DFT results

Within r2SCAN+rVV10, the band of the bend of CH bonded to two C and Hf (the 2nd highest in wavenumber of 6 such; one mode per cell) at the reacting site after the step O-H* + (O)2Hf(C5H5)(NMe2)* → (O)3Hf(C5H5)* + HNMe2 (earlier: HfCp(NMe2)3 binds at O-H and loses NMe2 as HNMe2, then the grafted group loses NMe2 as HNMe2 to another O-H) on a-SiO2 (4.1 OH/nm²) (1.5 nm² surface cell) (remark: not checked against measurements; one small patch, and a learned potential made the glass; the product may have lower forms) is found to have an infrared intensity (per cell, field normal to the surface) of 0.1 km/mol.